DFT results

Na3Ba2Ir6B6 [I4/mmm] by r2SCAN+rVV10 => formation energy per atom -0.41 eV per atom
Ba8CoFe3S16 [#6] by r2SCAN+rVV10 => D_calc 4.31 g cm⁻³, energy relative to competing phases 49 meV/atom, cohesive energy 4.70 eV per atom, density of states at the Fermi level 0.19 per eV per atom